HSE06 on r²SCAN geometries run on amorphous In-Ga mixed oxide with a molar In-to-Ga ratio of 2:1, O atom (bonded to 2 In and 2 Ga; 3.38 Å from the defect) at an O vacancy holding one H (charge -1; as H on metal; the missing O was bonded to 4 In; nearest metals In at 2.0 Å, In at 2.2 Å, In at 2.4 Å, In at 2.6 Å and Ga at 3.4 Å) (remark: such values missed their lab check; a learned potential made the glass; it may ionize in a larger cell; metals trap two of the electrons, and in HSE06 such forms are almost never as stable as charge +1; includes a lasting rearrangement of the glass; the sign means little, as η is near 1) finished: ¹⁷O quadrupole coupling constant (C_Q) = -3.10 MHz
r²SCAN with semicore states run on amorphous Ga-Zn mixed oxide with a molar Ga-to-Zn ratio of 1:5, O atom (bonded to 1 Ga and 3 Zn at 1.93 to 2.16 Å), defect-free, melt-quenched sample 6 (remark: such values missed their lab check; a learned potential made the glass; the sign means little, as η is near 1) finished: ¹⁷O quadrupole coupling constant (C_Q) = 3.99 MHz
HSE06 on r²SCAN geometries run on amorphous In-Ga-Zn-O (In:Ga:Zn = 10:1:1), O atom (bonded to 3 In and 1 Ga; 3.50 Å from the defect) at an O vacancy holding two H (charge 0; as two H on metals; the missing O was bonded to 2 Ga and 1 Zn; nearest metals Ga at 1.6 Å, Ga at 2.1 Å, Zn at 2.1 Å, Ga at 3.2 Å and In at 3.5 Å) (remark: such values missed their lab check; a learned potential made the glass; includes a lasting rearrangement of the glass) finished: ¹⁷O quadrupole coupling constant (C_Q) = -2.78 MHz
LAK on r²SCAN geometries run on amorphous In-Ga-Zn-O (In:Ga:Zn = 1:4:1), O atom (bonded to 2 Ga and 1 Zn at 1.85 to 1.87 Å), defect-free, melt-quenched sample 7 (remark: such values missed their lab check; a learned potential made the glass) finished: ¹⁷O quadrupole coupling constant (C_Q) = 3.88 MHz
HSE06 on r²SCAN geometries run on amorphous In-Ga-Zn-O (In:Ga:Zn = 3:1:1), O atom (bonded to 4 In; 2.93 Å from the defect) at an O vacancy (charge +2; the missing O was bonded to 2 In and 1 Ga; nearest metals Ga at 2.1 Å, In at 2.2 Å, In at 2.3 Å, In at 3.2 Å and Zn at 3.3 Å) (remark: such values missed their lab check; a learned potential made the glass; includes a lasting rearrangement of the glass) finished: ¹⁷O quadrupole coupling constant (C_Q) = 1.94 MHz
HSE06 on r²SCAN geometries run on amorphous In-Ga oxide (In:Ga = 1:5), O atom (bonded to 4 Ga; 2.83 Å from the defect) at an O vacancy holding one H (charge -1; as H on metal; the missing O was bonded to 1 In and 2 Ga; nearest metals Ga at 1.4 Å, Ga at 1.6 Å, In at 2.4 Å, Ga at 2.8 Å and Ga at 3.4 Å) (remark: such values missed their lab check; a learned potential made the glass; metals trap two of the electrons, and in HSE06 such forms are almost never as stable as charge +1) finished: ¹⁷O quadrupole coupling constant (C_Q) = 2.24 MHz
LAK on r²SCAN geometries run on amorphous Ga-Zn oxide (Ga:Zn = 2:1), O atom (bonded to 2 Ga and 1 Zn at 1.82 to 1.88 Å), defect-free, quenched sample 7 (remark: such values missed their lab check; a learned potential made the glass) finished: ¹⁷O quadrupole coupling constant (C_Q) = 4.34 MHz
r²SCAN with semicore states run on amorphous In-Zn mixed oxide with a molar In-to-Zn ratio of 1:3, O atom (bonded to 4 Zn at 1.88 to 1.99 Å) (the higher in coupling of 2 such), defect-free, melt-quenched sample 6 (remark: such values missed their lab check; a learned potential made the glass; the sign means little, as η is near 1) finished: ¹⁷O quadrupole coupling constant (C_Q) = 1.93 MHz